Calculated properties

CH₃CH₂I(a) → C₂H₅(a) + I(a) on the Ru(0001) surface with a preadsorbed oxygen density of 9.8 atoms/nm², A = 1.02 nm²
functional: harmonic transition-state theory on r2SCAN+rVV10//rev-vdW-DF2
remark: the same calculation in rev-vdW-DF2 missed its lab check on clean surfaces' barriers; a structure isn't fully relaxed; any barrier to entering the layer is left out
log10 of the unblocked reaction probability per gas-surface encounter at 300 °C (no blocking by the layer): 0.0

SiH₃N(CH₃)₂* ⟶ SiH₂N(CH₃)₂* + H* on a 19.1 nm⁻² Ir-precovered, Si-terminated IrSi(011) surface (b < a < c), A = 1.57 nm²
functional: harmonic transition-state theory on r2SCAN+rVV10//rev-vdW-DF2
remark: the same calculation in rev-vdW-DF2 missed its lab check on clean surfaces' barriers; the saddle is mainly another motion than the bond's breaking; may be too fast, as any rise to the separated fragments isn't counted
log10 of the probability of reaction per surface impingement from the gas at 300 °C: 0.0

reaction Ni(Me-amd)2* → Ni(Me-amd)* + Me-amd* on Ni/Si-terminated NiSi(111) precovered with 7.8 Ni per nm², 1.54 nm² cell, Me-amd: N,N'-dimethylacetamidinate
functional: harmonic transition-state theory on rev-vdW-DF2
remark: this method missed its lab check on clean surfaces' barriers; the saddle has no imaginary mode on a rigid slab; may be too fast, as any rise to the separated fragments isn't counted
log10 of the probability of reaction per surface impingement from the gas at 300 °C: 0.0

AlH(CH₃)₂* → Al(CH₃)₂* + H* on Cl-precovered Al/Ir-terminated IrAl(110) (7.8 Cl/nm²), A = 1.02 nm²
functional: harmonic transition-state theory on r2SCAN+rVV10//rev-vdW-DF2
remark: the same calculation in rev-vdW-DF2 missed its lab check on clean surfaces' barriers; the saddle has no imaginary mode on a rigid slab; the layer rearranges into a higher form than its reference, and a lower one may exist; any barrier to entering the layer is left out; the saddle is mainly another motion than the bond's breaking
log10 of the unblocked reaction probability per gas-surface encounter at 300 °C (no blocking by the layer): 0.0